Computed values

- ordered Cs0.5Rb0.5I (space group R-3m, #166): GGA-PBE formation energy per atom -1.5 eV per atom
- Li4NdPt4 (space group I4/m, #87): r2SCAN meta-GGA (remark: 4f moments left out) net magnetization 0.0 μ_B/atom
- NaBaPdH3 (space group P63/mmc): r2SCAN meta-GGA formation energy per atom -0.5 eV per atom
- SnSe (space group P3m1): HSE06 hybrid DFT calculated band-gap energy 0.2 eV; vs expt.: SnSe (orthorhombic distorted rocksalt): band gap 0.9 eV
- FeVOF6 (space group Ima2, #46): r²SCAN+U maximum atomic magnetic moment μ_max 4.06 μ_B, magnetization 0.00 T, energy by which FM order is favored over the best competing order -46 meV per magnetic atom
- MnOs3 (space group Pmma, #51): r2SCAN meta-GGA atomic volume 14 Å³/atom
- TiHg (space group P4/mmm, #123): GGA-PBE maximum atomic magnetic moment μ_max 0.79 μ_B, magnetization 0.00 T, unsigned degree of spin polarisation at EF 0.0 %, energy by which FM order is favored over the best competing order -3 meV per magnetic atom
- sodium sulphate (space group I-42m, #121): GGA-PBE formation energy per atom -1.8 eV per atom; vs expt.: Na2SO4 (Fddd): formation enthalpy -1384.5 kJ/mol (298 K)
- Sm3Ir2Pt2Al4 (space group Immm): GGA-PBE incompressibility 118 GPa
- vanadium(II) fluoride (space group P21212, #18): a test of r²SCAN+U+rVV10's magnetic order (no splitting calculated) average altermagnetic spin splitting (HSE06) 0.000 eV
- Fe3Cr3O8 (space group P-42m, #111): r²SCAN+U formation energy per atom -2.0 eV per atom
- alpha-NiS (space group P63/mmc): r2SCAN meta-GGA incompressibility 113 GPa; vs expt.: bulk modulus 156 GPa (NiAs type, isothermal, powder XRD)